A magnesium–tantalum defect pair (Mg_Hf–Ta_Hf) in ferroelectric orthorhombic hafnium oxide (charge 0, spin 1/2, about C1 symmetry, nucleus: O with 1 Mg at 2.10 Å and 2 Hf at 2.24 Å, with the most spin) was studied in HSE (remark: this charge is never the stable one; the electron may be partly the host's own), where its ¹⁷O A_iso equals -47.9 MHz, its ¹⁷O anisotropic hfi parameter (A∥ − a)/2 equals -126 MHz, its ¹⁷O quadrupole coupling constant equals -14.4 MHz, its η equals 0.07, its Voronoi atomic spin population ρ equals 0.850 electrons and its l = 0 projected spin population in the atom's PAW sphere equals 0.012 electrons.
Os on In's site in bixbyite In2O3 [Ia-3] (charge +2, spin 3/2, on the In site with 6 O at a mean 2.18 Å, about S6 symmetry, nucleus: O with 4 In at 2.11 to 2.25 Å, 4.01 Å from the atom with the most spin, mean of 6 alike) was studied in r2SCAN on HSE06 geometries (remark: in a test radical the isotropic part was over 25% off the all-electron value), where its ¹⁷O A_iso equals -0.74 MHz and its ¹⁷O anisotropic hfi parameter (A∥ − a)/2 equals -0.27 MHz.
A nitrogen–strontium defect pair (N_O–Sr_Hf) in ordered Hf0.5Zr0.5O2 [Pc] (polar orthorhombic phase, Hf and Zr in alternate (001) planes, charge +2, spin 1/2, on the O site with 2 Hf and 1 Zr at a mean 2.11 Å, about C1 symmetry, nucleus: O with 1 N at 1.35 Å, 2 Hf at 2.35 Å and 2 Zr at 2.48 to 2.51 Å, 1.35 Å from the atom with the most spin) was studied in r2SCAN on HSE06 geometries (remark: in a test radical the isotropic part was over 25% off the all-electron value), where its ¹⁷O A_iso equals -27.1 MHz and its ¹⁷O anisotropic hfi parameter (A∥ − a)/2 equals -30.8 MHz.
Within HSE, a boron–nitrogen defect pair (B_Si–N_O) in sinoite (disilicon dinitride oxide) (charge 0, spin 1, about C1 symmetry, nucleus: O with 2 Si at 1.62 to 1.63 Å, 4.86 Å from the atom with the most spin) is found to have a ¹⁷O A_iso of -1.87 MHz, a ¹⁷O anisotropic hfi parameter (A∥ − a)/2 of -0.38 MHz, a ¹⁷O quadrupole coupling constant of -5.41 MHz, a η of 0.05, a Voronoi atomic spin population ρ of 0.004 electrons and a p-projected spin magnetization within the atom's PAW sphere of 0.003 electrons.
Within HSE, a gallium–hydrogen defect pair (Ga_Ti–H_i) in rutile (titanium dioxide) (charge -1, spin 1/2, about C1 symmetry, nucleus: O with 3 Ti at 1.87 to 2.04 Å, 2.04 Å from the atom with the most spin) is found to have a ¹⁷O A_iso of 5.71 MHz, a ¹⁷O anisotropic hfi parameter (A∥ − a)/2 of -2.62 MHz, a Voronoi atomic spin population ρ of 0.015 electrons, a l = 0 projected spin population in the atom's PAW sphere of -0.001 electrons and a p-projected spin magnetization within the atom's PAW sphere of -0.007 electrons.
Within PBEsol on HSE06 geometries, technetium substituting for aluminum (Tc_Al) in α-alumina [R-3c] (charge +1, spin 3/2, about C3 symmetry, nucleus: O with 3 Al at 1.86 to 2.01 Å and 1 Tc at 1.96 Å, 1.96 Å from the atom with the most spin, mean of 3 alike) is found to have a ¹⁷O A_iso of -0.55 MHz, a ¹⁷O anisotropic hfi parameter (A∥ − a)/2 of 3.37 MHz and a Voronoi atomic spin population ρ of 0.135 electrons.
Sc on Zr's site in monoclinic ZrO2 [P21/c] (charge +1, spin 1, about C1 symmetry, nucleus: O with 1 Sc at 2.16 Å and 2 Zr at 2.19 to 2.26 Å, with the most spin) was studied in r2SCAN on HSE06 geometries (remark: a lower, rearranged state exists; in a test radical the isotropic part was over 25% off the all-electron value), where its ¹⁷O A_iso equals -42.9 MHz and its ¹⁷O anisotropic hfi parameter (A∥ − a)/2 equals -55.2 MHz.
A sulfur–zirconium defect pair (S_O–Zr_Si) in low quartz (silica) (charge +3, spin 1/2, about C1 symmetry, nucleus: O with 1 Si at 1.66 Å and 1 Zr at 1.88 Å, 2.92 Å from the atom with the most spin) was studied in r2SCAN on HSE06 geometries (remark: in a test radical the isotropic part was over 25% off the all-electron value), where its ¹⁷O A_iso equals -9.11 MHz and its ¹⁷O anisotropic hfi parameter (A∥ − a)/2 equals -2.84 MHz.
A nitrogen–vacancy defect pair (N_O–V_La) in hexagonal lanthanum oxide (charge -3, spin 1/2, on the O site with 6 La at a mean 2.73 Å, about C1 symmetry, nucleus: O with 4 La at 2.36 to 2.44 Å, 4.72 Å from the atom with the most spin) was studied in r2SCAN on HSE06 geometries (remark: in a test radical the isotropic part was over 25% off the all-electron value), where its ¹⁷O A_iso equals -10.9 MHz and its ¹⁷O anisotropic hfi parameter (A∥ − a)/2 equals -3.93 MHz.
Within DD-PBE0 on HSE06 geometries, a boron–titanium defect pair (B_Si–Ti_Hf) in hafnon (hafnium silicate) (charge 0, spin 1/2, about Cs symmetry, nucleus: O with 1 Si at 1.64 Å, 1 Ti at 2.02 Å and 1 Hf at 2.31 Å, 2.84 Å from the atom with the most spin, mean of 2 alike) (remark: a lower, rearranged state exists) is found to have a ¹⁷O A_iso of -3.85 MHz, a ¹⁷O anisotropic hfi parameter (A∥ − a)/2 of -2.93 MHz, a ¹⁷O quadrupole coupling constant of -3.46 MHz and a Voronoi atomic spin population ρ of 0.016 electrons.
Within r2SCAN on HSE06 geometries, a carbon–iron defect pair (C_O–Fe_Ga) in beta-gallium oxide [C2/m] (charge +1, spin 2, on the Ga site with 6 O at a mean 2.00 Å and the O site with 3 Ga at a mean 1.87 Å, about Cs symmetry, nucleus: O with 2 Ga at 1.84 to 1.95 Å and 1 Fe at 1.93 Å, 1.93 Å from the atom with the most spin, mean of 2 alike) (remark: may be spin-contaminated; in a test radical the isotropic part was over 25% off the all-electron value) is found to have a ¹⁷O A_iso of -18.9 MHz and a ¹⁷O anisotropic hfi parameter (A∥ − a)/2 of 2.28 MHz.
A gallium–nitrogen defect pair (Ga_Sn–N_O) in rutile tin dioxide (charge -1, spin 1/2, about C2v symmetry, nucleus: O with 2 Sn at 2.03 to 2.04 Å and 1 Ga at 2.04 Å, 2.85 Å from the atom with the most spin, mean of 4 alike) was studied in HSE, where its ¹⁷O A_iso equals -1.37 MHz, its ¹⁷O anisotropic hfi parameter (A∥ − a)/2 equals -1.81 MHz, its ¹⁷O quadrupole coupling constant equals 6.40 MHz, its η equals 0.37, its Voronoi atomic spin population ρ equals 0.008 electrons and its p-projected spin magnetization within the atom's PAW sphere equals 0.007 electrons.
Within r2SCAN on HSE06 geometries, an aluminum–nitrogen defect pair (Al_Y–N_O) in cubic yttrium oxide [Ia-3] (charge +2, spin 1/2, on the Y site with 6 O at a mean 2.28 Å, about C1 symmetry, nucleus: O with 3 Y at 2.18 to 2.20 Å, 2.99 Å from the atom with the most spin) (remark: in a test radical the isotropic part was over 25% off the all-electron value) is found to have a ¹⁷O A_iso of -8.10 MHz and a ¹⁷O anisotropic hfi parameter (A∥ − a)/2 of -4.14 MHz.
Hf on Ge's site next to a vacancy of Ge in α-quartz GeO2 [P3121] (charge -1, spin 1/2, about C1 symmetry, nucleus: O with 1 Ge at 1.70 Å and 1 Hf at 2.02 Å, part of the defect, 3.42 Å from the atom with the most spin) was studied in DD-PBE0 on HSE06 geometries, where its ¹⁷O A_iso equals 0.03 MHz, its ¹⁷O anisotropic hfi parameter (A∥ − a)/2 equals -0.21 MHz, its ¹⁷O quadrupole coupling constant equals -6.58 MHz and its Voronoi atomic spin population ρ equals 0.000 electrons.
Within DD-PBE0 on HSE06 geometries, a boron–oxygen defect pair (B_Ga–O_As) in GaAs (gallium arsenide) (charge 0, spin 1/2, about C3v symmetry, nucleus: O with 3 Ga at 1.99 Å, part of the defect, 3.58 Å from the atom with the most spin) (remark: this charge is never the stable one) is found to have a ¹⁷O A_iso of -49.2 MHz, a ¹⁷O anisotropic hfi parameter (A∥ − a)/2 of -1.07 MHz, a ¹⁷O quadrupole coupling constant of 7.41 MHz and a Voronoi atomic spin population ρ of 0.030 electrons.
Within r2SCAN on HSE06 geometries, manganese substituting for titanium (Mn_Ti) in antiferrodistortive strontium titanate (charge -1, spin 2, about C1 symmetry, nucleus: O with 1 Ti at 1.88 Å, 1 Mn at 1.98 Å and 4 Sr at 2.67 to 2.83 Å, 1.98 Å from the atom with the most spin) (remark: some of the distortion may be the host's own; in a test radical the isotropic part was over 25% off the all-electron value) is found to have a ¹⁷O A_iso of -4.38 MHz and a ¹⁷O anisotropic hfi parameter (A∥ − a)/2 of 0.48 MHz.
Within DD-PBE0 on HSE06 geometries, a silver–silicon defect pair (Ag_Zn–Si_Zn) in ZnO (zinc oxide) (charge +2, spin 1/2, about C1 symmetry, nucleus: O with 3 Zn at 1.95 to 1.98 Å and 1 Ag at 2.06 Å, 2.06 Å from the atom with the most spin) is found to have a ¹⁷O A_iso of -20.0 MHz, a ¹⁷O anisotropic hfi parameter (A∥ − a)/2 of -25.6 MHz, a ¹⁷O quadrupole coupling constant of -2.46 MHz and a Voronoi atomic spin population ρ of 0.152 electrons.
A fluorine–nitrogen defect pair (F_O–N_O) in MgO (magnesium oxide) (charge +1, spin 1/2, about C2 symmetry, nucleus: O with 6 Mg at 2.09 to 2.12 Å, 2.97 Å from the atom with the most spin, mean of 2 alike) was studied in DD-PBE0 on HSE06 geometries, where its ¹⁷O A_iso equals -7.01 MHz, its ¹⁷O anisotropic hfi parameter (A∥ − a)/2 equals -4.36 MHz, its ¹⁷O quadrupole coupling constant equals -0.36 MHz and its Voronoi atomic spin population ρ equals 0.023 electrons.